DFT results

Formula	Case	Theory	Remark	Result
vanadium in place of an hafnium atom in amorphous Hf₄₁Si₁₁N₄₈	average over sites	DFT (r2SCAN)	a learned potential made the glass	Bader effective charge of V, positive for electron loss 1.34 e; atoms-in-molecules (AIM) volume of V 10.9 Å^3; on-site magnetic moment of V 1.90 μB; nearest-neighbor distance of V 2.06 Å
an extra V atom in amorphous Mo2C	relaxed from the largest voids, mean over sites	DFT (r2SCAN)	a learned potential made the glass	net atomic charge of V from Bader analysis, saddle point of the easiest hop 0.87 e; volume assigned to vanadium by Bader partitioning at the transition state of the lowest-activation-energy hop 10.0 Å^3; magnetic moment of V at the saddle point of the lowest-barrier hop 0 μB; nearest-neighbor distance of V at the saddle point of the lowest-barrier hop 2.04 Å